substitutional Cu on an In site near the amorphous HfO2/amorphous In2O3 interface (d_int = 3.2 Å (in a-In2O3, from interface #1)) was studied in HSE06 (remark: one site in one model; a metastable level; the glass itself may hold the carrier; includes a wider rearrangement of the stack; involves a charge at which the stack's own anions bond to each other), where its +1/0 trap level above the valence band edge of amorphous In2O3 equals 1.51 eV.